1. InPd2Y (Fm-3m): r2SCAN (remark: the lattice has imaginary phonons at 295 K in one or more functionals) lattice constant a 6.752 Å
2. the gas-phase dissociative ionization e⁻ + C2H5 → CH3 + CH2⁺ + 2 e⁻, parent molecule: ethyl radical: B2GP-PLYP-D3(BJ)//ωB97X-D3(BJ) (remark: not checked against measurements) thermochemical threshold energy at 0 K 14.44 eV